pristine monoclinic HfO2(001), O atom (bonded to C; 3.7 Å above the adsorbate-free surface's top heavy atom) of intact adsorbed Mo(CO)6, adsorbed at an areal density of 0.95/nm²
functional: PBEsol ΔSCF on r2SCAN+rVV10 geometries
remark: its lab check passed, but had no case like this; the surface is metastable, as it has a lower form; a bond of the surface opens
core-level O 1s binding energy (from the vacuum level of the adsorbate-free surface, calibrated to one measured line): 538.87 eV
core-level O 1s binding-energy shift (relative to the substrate's own line): 2.69 eV

α-cristobalite SiO2(101) surface with 4.9 single silanol groups per nm², surface O atom (bonded to Si, and to Sb of the adsorbate; 0.4 Å below the adsorbate-free surface's top heavy atom) beside the adsorbed product of the step O-H* + SbCl3 → O-SbCl2* + HCl, adsorbed at an areal density of 0.61/nm²
functional: r2SCAN ΔSCF on r2SCAN+rVV10 geometries
remark: its lab check passed, but had no case like this; the product may have lower forms; less sure, as electrons probably drifted into a level that the hole pulls down
core-level O 1s binding energy (from the vacuum level of the adsorbate-free surface, calibrated to one measured line): 537.07 eV
core-level O 1s binding-energy shift (relative to the substrate's own line): -0.91 eV
final-state (screening) part of the O 1s shift (relative to the substrate's own line): -0.65 eV

hydroxylated wz-ZnO(0001) (5.6 μ-OH nm⁻²), surface O atom (bonded to 2 H and Zn; donating 2 H bonds to F; 0.6 Å above the adsorbate-free surface's top heavy atom) beside reacted NF3 (split into NO (with O from the slab, on O) and 3 × F (on Zn)), adsorbed at an areal density of 0.92/nm²
functional: HSE06 ΔSCF on r2SCAN+rVV10 geometries
remark: its lab check passed, but had no case like this; the slab has an unscreened polarization field; the slab's own field lowers the top's lines by roughly 0.2 eV against the substrate's; other products may be lower
core-level O 1s binding energy (from the vacuum level of the adsorbate-free surface, calibrated to one measured line): 536.39 eV
core-level O 1s binding-energy shift (relative to the substrate's own line): 3.27 eV